* Ca₂LuTaN₄ in P2/c: HSE06 hybrid DFT formation energy -1.43 eV per atom
* HgZnTe2 in I-42d, temperature: 900, bands: hse06, carriers: holes, doping: 19: strained cells' stresses (r2SCAN) longitudinal modulus, as AMSET was given it 70 GPa
* Ti₅V₂O₁₃ in P-1, temperature: 300: Boltzmann equation in r2SCAN+U mean width of the phonons, as a share of their frequency, in r2SCAN+U at 300 K 3.1 %, share of the lattice thermal conductivity that is tunnelling between modes at 300 K by the Boltzmann equation in r2SCAN+U 26.23 %
* Cd2SiO4 in Fddd: r2SCAN meta-GGA shear modulus 45 GPa, Young's modulus 122 GPa
* MgAl2Ti3O10 in Amm2: HSE06 hybrid DFT static dielectric constant 18.6
* TiW₃B₄ in Pmm2: r2SCAN meta-GGA bulk modulus 326 GPa
* ScTiN₂ in P4/mmm: r2SCAN meta-GGA bulk modulus 251 GPa
* Y₄TaN₅ in C2/m: r2SCAN meta-GGA least plasma energy over polarisations 4.05 eV, ratio of the second-greatest to the greatest of the three principal plasma energies 0.95, share of sunlight that a flat surface absorbs 47 %, transmittance of daylight through a film 200 nm thick 10 %, plasmonic quality −ε1/ε2 at 555 nm 0.00, reflectance at 555 nm 11 %